Calculated properties

Q: What does r²SCAN give for MgScRhPd in F$\bar{4}$3m?
A: The volume is 16.1 Å³ per atom.

Task: estimate the HSE06 result for Sc$_4$FeCoSi$_2$Ge$_2$ in Cm.
Answer: volume 16.3 Å³ per atom

Q: What does r²SCAN+rVV10 give for Ta$_7$NbPb in Imm2?
A: The volume is 18.5 Å³ per atom.

Q: What does HSE06 give for Hf$_4$Zr$_2$CO$_2$ in C2/m?
A: The volume is 15.8 Å³ per atom.